Formula & Space group & Theory & Remark & Result \\
\hline
Zn$_{4}$PS$_{2}$Br & Pmn2$_{1}$ & HSE06 & - & calculated least direct gap 2.75 eV; density 4.15 g/cm³ \\
monoclinic LiO₁₂P₄Tb & C2/c, no. 15 & HSE06 & 4f levels left out & calculated least direct gap 8.13 eV \\